Computed values

SrPd2Zn2 (I4/mmm) was studied in r2SCAN+rVV10, where its G equals 23 GPa and its modulus of elasticity equals 62 GPa. Nb₄AlC₂ (P6₃/mmc) was studied in DFT-r2SCAN, where its K0 equals 205 GPa. Within DFT-r2SCAN, Zr₆NiSn₂ (P6̄2m) is found to have a ΔEf of -0.48 eV/atom. Within DFT-r2SCAN, the (10-10) surface of Sc2O2S (P63/mmc) is found to have an ionization potential of 5.99 eV. The (102̄) face of In₂O(PO₄) (P1̄) was studied in r2SCAN+rVV10, where its E_vac − E_CBM (semilocal DFT) equals 3.86 eV and its IE (semilocal DFT) equals 6.67 eV. Within DFT-r2SCAN, S at infinite dilution in TaV₂C (Cmcm) is found to have a solution energy of S on the C site of -2.21 eV, an enthalpy of solution of S substituting for C at the solubility limit of 0.35 eV and a volume change per S atom substituting for C of 7.2 Å3. Within DFT-r2SCAN, the (112) face of Ni₄PdPt₃ (P4/mmm) (remark: on (112), next to Ni, Pd and Pt) is found to have a dissociative chemisorption energy of H₂ with fragments on neighbouring sites at the r²SCAN level of -1.00 eV. Within DFT-r2SCAN, GdAl₃ (Pm3̄m) is found to have a magnetization M of 0.00 μB per atom.